## Si dangling-bond defect (nearest neighbors: two O, one Si) near the Si0.75Ge0.25(110)/SiO2 interface with the Si0.75Ge0.25 epitaxially strained to Si, 1.4 Å into the amorphous SiO2 from interface 1, total charge 0, reaction: Si-H + H2O → Si-OH + H2
r2SCAN+rVV10 results
remark: one path at one site in one model; not checked against measurements
energy of the initial state relative to the neutral passivated site alone and H2O in the gas: -0.62 eV
energy of the transition state relative to the neutral passivated site alone and H2O in the gas: 1.03 eV

## Si DB with Si_2O backbonding near the interface of HfO2/SiO2/Si(001), 0.6 Å into the Si from interface 1, the upper (001) face of Si against SiO2, total charge 0, reaction: Si-H + H2O → Si-OH + H2
DFT-HSE06 results
remark: one path at one site in one model; the molecule starts bonded to another atom; not checked against measurements
energy of the initial state relative to the neutral passivated site alone and H2O in the gas: -1.46 eV